CoAg in P-6m2 was studied in DFT (PBE), where its magnetic moment per atom equals 0.8 μ_B/atom.